First-principles data

Compound & Case & Functional & Remark & Result \\
\hline
hydroxylated α-cristobalite SiO$_2$(101) (single silanols, 4.9 OH/nm²) & N atom (in a molecule with no bond to the surface; bonded to N and C; accepting an H bond from O) of intact adsorbed benzotriazole, surface coverage 0.61 nm⁻² & HSE06 ΔSCF on r2SCAN+rVV10 geometries & its lab check passed, but had no case like this & N 1s core ionization energy (relative to the vacuum level of the surface with no adsorbate, calibrated using one experimental peak) 405.59 eV \\
Si$_3$N$_4$ (amorphous, 4.3 NH$_2$ + 4.3 NH per nm²) & surface N atom (bonded to 2 H, and to C of the adsorbate; donating an H bond to N; 0.5 Å below the adsorbate-free surface's top heavy atom) beside reacted Mo(CO)6 (turned into C6H2MoNO6 (with NH2 from the slab, on Si)), surface coverage 0.86 nm⁻² & HSE06 ΔSCF on r2SCAN+rVV10 geometries & its lab check passed, but had no case like this; one small patch, and a learned potential made the glass; the surface is metastable, as it has a lower form; other products may be lower & N 1s core ionization energy (relative to the vacuum level of the surface with no adsorbate, calibrated using one experimental peak) 403.89 eV; ΔE$_B$(N 1s) relative to the substrate line 2.82 eV \\
O-terminated TiN(111) (1 ML of O on the sites of the next N layer, with H on one third of the O atoms) & N atom (bonded to 3 Ti of the surface) of adsorbed atomic N, surface coverage 1.08 nm⁻² & r2SCAN ΔSCF on r2SCAN+rVV10 geometries & its lab check passed, but had no case like this; an idealized termination; a bond of the surface opens & N 1s core-level binding energy (CLBE, Fermi-level reference, aligned to one measured peak) 396.00 eV; ΔE$_B$(N 1s) relative to the substrate line -1.22 eV; initial-state contribution to the N 1s core-level shift relative to the substrate peak -1.28 eV; final-state contribution to the N 1s core-level shift relative to the substrate peak 0.06 eV \\
amorphous HfO$_2$ with 6.7 OH groups/nm² & N atom (bonded to 2 C and Hf; accepting an H bond from O) of intact adsorbed HfCp(NMe2)3, surface coverage 0.84 nm⁻² & HSE06 ΔSCF on r2SCAN+rVV10 geometries & its lab check passed, but had no case like this; one small patch, and a learned potential made the glass; at best metastable, as a reacted form is lower; a bond of the surface opens & N 1s core ionization energy (relative to the vacuum level of the surface with no adsorbate, calibrated using one experimental peak) 402.64 eV \\
amorphous Al$_2$O$_3$ with 7.2 OH groups/nm² & N atom (in C8H25MoN4; bonded to 2 C and Mo; one of 2 alike) of reacted Mo(NMe2)4 (turned into C8H25MoN4 (with H from the slab, on O)), surface coverage 0.90 nm⁻² & PBEsol ΔSCF on r2SCAN+rVV10 geometries & its lab check passed, but had no case like this; one small patch, and a learned potential made the glass; the surface is metastable, as it has a lower form; other products may be lower & N 1s core ionization energy (relative to the vacuum level of the surface with no adsorbate, calibrated using one experimental peak) 404.03 eV \\
adsorbate-free W(110) & N atom (bonded to 2 C and Hf, and to W of the surface; one of 3 alike) of intact adsorbed Hf(NMe2)4, surface coverage 0.88 nm⁻² & PBEsol ΔSCF on r2SCAN+rVV10 geometries & its lab check passed, but had no case like this; at best metastable, as a reacted form is lower & N 1s core-level binding energy (CLBE, Fermi-level reference, aligned to one measured peak) 398.87 eV \\
Mo(110), with half a layer of O in threefold hollows (2×1) & N atom (bonded to 2 C and Sn; one of 2 alike) of intact adsorbed Sn(NMe2)4, coverage 0.89 per nm² & PBEsol ΔSCF on r2SCAN+rVV10 geometries & its lab check passed, but had no case like this; the hole is probably overscreened in this small cell & N 1s core-level binding energy (CLBE, Fermi-level reference, aligned to one measured peak) 398.04 eV \\
adsorbate-free Ru(0001) & N atom (in C2H6N; bonded to 2 C, and to 2 Ru of the surface) of the adsorbed product of the step Hf(NMe2)4 → Hf(NMe2)3* + NMe2*, surface coverage 0.99 nm⁻² & PBEsol ΔSCF on r2SCAN+rVV10 geometries & its lab check passed, but had no case like this; the product may have lower forms & N 1s core-level binding energy (CLBE, Fermi-level reference, aligned to one measured peak) 398.67 eV \\
clean AlN(10$\bar{1}$0) slab & surface N atom (bonded to 4 Al; 0.1 Å below the adsorbate-free surface's top heavy atom) beside reacted SF6 (split into F3S (on N) and 3 × F (on Al)), surface coverage 1.08 nm⁻² & r2SCAN ΔSCF on r2SCAN+rVV10 geometries & its lab check passed, but had no case like this; other products may be lower & N 1s core ionization energy (relative to the vacuum level of the surface with no adsorbate, calibrated using one experimental peak) 400.90 eV; ΔE$_B$(N 1s) relative to the substrate line -0.21 eV; initial-state contribution to the N 1s core-level shift relative to the substrate peak -0.50 eV; final-state contribution to the N 1s core-level shift relative to the substrate peak 0.29 eV \\
Si(100)-(2×1), with one OH and one H on each dimer, and every OH on the same side of the row & N atom (in C11H24N3Zr; bonded to H, 2 C and Zr) of reacted ZrCp(NMe2)3 (turned into C11H24N3Zr (with H from the slab, on O)), coverage 0.85 per nm² & PBEsol ΔSCF on r2SCAN+rVV10 geometries & its lab check passed, but had no case like this; other products may be lower & N 1s core ionization energy (relative to the vacuum level of the surface with no adsorbate, calibrated using one experimental peak) 404.71 eV \\
orthorhombic Hf$_{0.5}$Zr$_{0.5}$O$_2$ sandwiched between two TiN(111) electrodes with 5.6 extra O/nm² & N atom (bonded to 5 Ti at 1.98 to 2.29 Å; 1.9 Å from the defect's centre; 0.7 Å into the electrode from the electrode's outer plane that the polarization points towards) at interstitial H (2.6 Å into the electrode from the electrode's outer plane that the polarization points towards) in a stack & LAK ΔSCF on r2SCAN geometries & atoms' shifts narrowly missed their lab check; one small model of the interface; the oxide has a head-to-head domain wall & N 1s core-electron binding energy (CEBE) from the Fermi level, with one-line calibration to experiment 397.08 eV; N 1s core-electron binding energy (CEBE) minus its mean inside the electrode without the defect 0.18 eV \\
amorphous InGaZnO$_4$ with 6.9 OH groups/nm² & N atom (bonded to 2 C and Zr; accepting an H bond from O) of intact adsorbed ZrCp(NMe2)3, surface coverage 0.86 nm⁻² & PBEsol ΔSCF on r2SCAN+rVV10 geometries & its lab check passed, but had no case like this; one small patch, and a learned potential made the glass; the surface is metastable, as it has a lower form; at best metastable, as a reacted form is lower & N 1s core ionization energy (relative to the vacuum level of the surface with no adsorbate, calibrated using one experimental peak) 402.73 eV \\